Calculations on Ga3GeSc4 [Pmm2, #25] with r2SCAN yield a density of states within about 0.2 eV of the Fermi energy of 0.733 states/eV per atom.

Calculations on Pd3Pt3Rh2 [C222, #21] with OFR2 yield a density of states within about 0.2 eV of the Fermi energy of 1.919 states/eV per atom.

Calculations on Fe3Cu2Co2 [C2/m] (on the lattice of Ru3Cu2Co2) with PBEsol yield a density of states within about 0.2 eV of the Fermi energy of 1.006 states/eV per atom, a spin polarisation of the electronic states near the Fermi level of -64.39 % and a maximum site-projected spin moment of 2.596 μB.

With HSE06, we obtain for Bi2CoNiZr2 [P-4m2, #115] a density of states within about 0.2 eV of the Fermi energy of 0.318 states/eV per atom.

Calculations on B2 CoGa with N12-SX yield a density of states within about 0.2 eV of the Fermi energy of 0.260 states/eV per atom and a ⟨vF⟩ of 4.154 10⁵ m/s.

With PBEsol, we obtain for As2Ca2Cl2OTi2 [I4/mmm, #139] ((001) biaxial strain, ε∥ = +1.5%, ε⊥ = 0) a density of states within about 0.2 eV of the Fermi energy of 0.512 states/eV per atom, a maximum site-projected spin moment of 0.001 μB, a strain energy Es of 5.740 meV atom⁻¹ and a mean in-plane stress σ∥ (positive = tensile) of 3.296 GPa.

With optB88-vdW, we obtain for C4Mo2SiZr [P3m1, #156] a density of states within about 0.2 eV of the Fermi energy of 0.336 states/eV per atom.

Calculations on SrMgZn2In2 [P-3m1] with MS1 yield a density of states within about 0.2 eV of the Fermi energy of 0.395 states/eV per atom.

Calculations on As2Cs4KRb [P-6m2, #187] (keeping the Cs4RbKSb2 lattice) with vdW-DF3-opt2 yield a density of states within about 0.2 eV of the Fermi energy of 0.821 states/eV per atom.

Calculations on SnU [Pm-3m, #221] with PBEsol yield a density of states within about 0.2 eV of the Fermi energy of 2.668 states/eV per atom, a ⟨vF⟩ of 1.480 10⁵ m/s, a spin polarisation of the electronic states near the Fermi level of 69.58 % and a maximum site-projected spin moment of 2.492 μB.

Calculations on La3N2Pb [I4/mmm, #139] (keeping the La3SnN2 lattice) with r2SCAN yield a density of states within about 0.2 eV of the Fermi energy of 0.501 states/eV per atom.

Calculations on Co6PdPt [P4/mmm, #123] (uniaxially strained by +1.2% along [110]) with LDA yield a density of states within about 0.2 eV of the Fermi energy of 1.163 states/eV per atom, a spin polarisation of the electronic states near the Fermi level of -71.15 % and a maximum site-projected spin moment of 1.815 μB.

Calculations on S4Te2V2W [P3m1, #156] with r2SCAN+D3(BJ) yield a density of states within about 0.2 eV of the Fermi energy of 0.309 states/eV per atom, a spin polarisation of the electronic states near the Fermi level of -4.69 % and a maximum site-projected spin moment of 1.074 μB.

With BEEF-vdW, we obtain for FeMn [R-3m, #166] (remark: not the ground state; doubtful) a density of states within about 0.2 eV of the Fermi energy of 1.785 states/eV per atom, a ⟨vF⟩ of 2.922 10⁵ m/s and an energy difference ΔE with respect to the Pmma phase of 85.35 meV atom⁻¹.

Calculations on Co6N [P-31m, #162] (ferromagnetic order) with LDA yield a density of states within about 0.2 eV of the Fermi energy of 1.196 states/eV per atom, a spin polarisation of the electronic states near the Fermi level of -49.49 % and a maximum site-projected spin moment of 1.309 μB.

With optB88-vdW, we obtain for Ti2PdNiSi4 [Pm] (on the lattice of Hf2PdNiSi4) a density of states within about 0.2 eV of the Fermi energy of 0.642 states/eV per atom.

Calculations on Mo2Si4TaTi [Pmm2, #25] with vdW-DF3-opt1 (remark: doubtful) yield a density of states within about 0.2 eV of the Fermi energy of 0.449 states/eV per atom.

Calculations on AuRu4Ta [F-43m, #216] (keeping the TaFe4Au lattice) with HSE06 yield a density of states within about 0.2 eV of the Fermi energy of 0.868 states/eV per atom, a Hill shear modulus of 91.56 GPa, a polycrystalline Young's modulus (Hill) of 254.7 GPa, an elastic stiffness constant C11 of 488.2 GPa, an elastic stiffness constant C12 of 339.1 GPa and an elastic stiffness constant C44 of 105.0 GPa.

With PBEsol, we obtain for CuIn4Ni5 [P4/mmm, #123] a density of states within about 0.2 eV of the Fermi energy of 0.487 states/eV per atom.

Calculations on AgCu4In3 [P3m1] with LDA (remark: doubtful) yield a density of states within about 0.2 eV of the Fermi energy of 0.319 states/eV per atom.

With r2SCAN-L, we obtain for HfSe6Sr2Ti [P4mm, #99] (under 0.5 GPa) a density of states within about 0.2 eV of the Fermi energy of 0.161 states/eV per atom.

With SG4, we obtain for Sn2InTe4 [P2/m] a density of states within about 0.2 eV of the Fermi energy of 0.383 states/eV per atom.

With TM, we obtain for Fe5Pt2Rh [P3m1, #156] a density of states within about 0.2 eV of the Fermi energy of 1.262 states/eV per atom, a spin polarisation of the electronic states near the Fermi level of -54.00 % and a maximum site-projected spin moment of 2.858 μB.

Calculations on ClF3Ta [Pm-3m, #221] (keeping the VF3Cl lattice) with LDA yield a density of states within about 0.2 eV of the Fermi energy of 0.277 states/eV per atom.